Calculated properties

Compound  Space group  Case  Functional  Remark  E_form [eV]
ordered SnS1.5Te0.5  -  neutral vacant Te site (VTe) in a sheet, 36-atom cell, from the pure elements  PET-OMat-S (machine-learned potential)  -  0.93
SbSe  C2/m  neutral Sb vacancy, 36-atom cell, Sb-rich  rev-vdW-DF2  -  0.76
Ca2IrO4 (calcium iridium oxide)  Cmmm  neutral Ir-on-Ca antisite defect (IrCa), 28-atom cell, from the pure elements  MS-B86bl  doubtful: it includes the strain energy of another functional's geometry  6.40
In4Ga4P7As  P1  neutral Ga vacancy (site 1 of 4), 32-atom cell, from the pure elements  AM05  doubtful: it includes the strain energy of another functional's geometry  3.61
ordered Hf0.5Zr0.25Ti0.25S2  P3m1  neutral Zr-on-Hf antisite defect (ZrHf) (site 1 of 2), 36-atom cell, from the pure elements  HSE06+D3(BJ)  doubtful: it includes the strain energy of another functional's geometry  0.09
Ca3Cu4Si2 (calcium copper silicide)  C2/m  neutral Si-on-Cu antisite defect (SiCu) (next to 2 Cu and 1 Si), 27-atom cell, from the pure elements  DFT-LDA  doubtful: it includes the strain energy of another functional's geometry  -1.22
ZrSnPt2S8 (zirconium tin platinum sulfide)  P-3m1  neutral vacant S site (VS) (site 4 of 4), 36-atom cell, from the pure elements  PET-OMat-S+D3(BJ) (machine-learned potential)  -  2.10
Mo2NiAl5  P4/mmm  neutral Ni-on-Al antisite (next to 8 Al and 4 Mo), 32-atom cell, from the pure elements  HSE06 hybrid DFT  doubtful: it includes the strain energy of another functional's geometry  1.52
intermetallic FeNi9Zn2  P4/mmm  neutral Fe-on-Zn antisite defect (FeZn), 48-atom cell, from the pure elements  MACE-MPA-0 (machine-learned potential)  -  0.02
ZrSn4S7Se3  P3m1  neutral Se-on-Sn antisite defect (SeSn) (site 1 of 4), 45-atom cell, from the pure elements  r2SCAN+D3(BJ)  -  2.68
Ga2Al2BAs5  Cm  neutral interstitial B (B_i), 30-atom cell, from the pure elements  DFT (PBEsol)  -  1.87
Ba3RuFe2O9 (barium ruthenium iron oxide)  P-3m1  neutral vacant O site (VO) (next to 1 Fe and 1 Ru), 30-atom cell, from the pure elements  r2SCAN meta-GGA  -  2.68
intermetallic CaIn3  P6_3/mmc  neutral Ca-on-In antisite defect (CaIn), 24-atom cell, Ca-rich  DFT (PBEsol)  -  -0.62
Pt5TlAs (platinum thallium arsenide)  P4/mmm  neutral vacant As site (VAs), 28-atom cell, from the pure elements  PET-OMat-S (machine-learned potential)  -  2.54
Li2PdSb (lithium palladium antimonide)  F-43m  neutral vacant Li site (VLi) (next to 4 Li and 4 Sb), 32-atom cell, from the pure elements  r2SCAN+D3(BJ)  -  1.11
Mg3VO4 (magnesium vanadium oxide)  P2/c  neutral vanadium-on-Mg antisite defect (site 2 of 3), 32-atom cell, from the pure elements  r2SCAN meta-GGA  -  1.62